- α-cristobalite SiO2(101) slab bearing 4.9 single silanols (≡Si-OH) per square nanometer of surface, band of the antisymmetric Ge-O stretch of OH bonded to Ge (one mode per cell) at the reacting site before the step Ge-O-H* + Hf(NMe2)4 → Ge-O-Hf(NMe2)3* + HNMe2 (earlier: GeCl4 binds at O-H and loses Cl as HCl, then H2O replaces the grafted group's Cl with OH, releasing HCl (three times)), computational cell 1.6 nm² in area: rev-vdW-DF2 (remark: not checked against measurements) infrared intensity I_⊥ (per cell, field perpendicular to the surface plane) 71 km/mol
- InGaZnO4 (amorphous, surface OH: 6.9 nm⁻²), band of the twist of SiH2 bonded to N and O (mixed with the C-C stretch of CH3 bonded to C; one mode per cell) at the reacting site before the step O-H* + O-SiH2(NHtBu)* → (O)2SiH2* + tBuNH2 (earlier: SiH2(NHtBu)2 binds at O-H and loses NHtBu as tBuNH2), computational cell 1.2 nm² in area: rev-vdW-DF2 (remark: not checked against measurements; one small patch, and a learned potential made the glass) infrared intensity I_⊥ (per cell, field perpendicular to the surface plane) 0.0 km/mol